{"formula": "Co7Ag", "sg": "Fmm2", "case": "+3% biaxial strain in the (001) plane", "xc": "r2SCAN", "net magnetic moment μ [μ_B/atom]": 1.6}
{"formula": "Co₃Pt₂PdNi₆", "sg": "Pmm2", "xc": "r2SCAN", "net magnetic moment μ [μ_B/atom]": 1.0}
{"formula": "VCl₃ (vanadium(III) chloride)", "case": "sheet", "xc": "LDA+U", "net magnetic moment μ [μ_B/atom]": 0.5}
{"formula": "VPSe", "sg": "Immm", "case": "under biaxial strain of +1.5% in the (001) plane", "xc": "PBEsol", "net magnetic moment μ [μ_B/atom]": 0.1}
{"formula": "Ba₂SrFe₃O₉", "sg": "P3̄m1", "case": "shear strain of +2.25% between the [112̄0] and [11̄00] directions", "xc": "TM", "net magnetic moment μ [μ_B/atom]": 0.7}
{"formula": "MnCo₂B₄", "sg": "Immm", "case": "moments aligned in the same direction", "xc": "r2SCAN", "net magnetic moment μ [μ_B/atom]": 0.3}
{"formula": "NaRuBiSbO₆", "sg": "R3", "case": "under biaxial strain of -1.2% in the (0001) plane", "xc": "r2SCAN", "net magnetic moment μ [μ_B/atom]": 0.1}
{"formula": "Co₃AgNi₄", "sg": "P4/mmm", "xc": "r2SCAN", "net magnetic moment μ [μ_B/atom]": 1.1}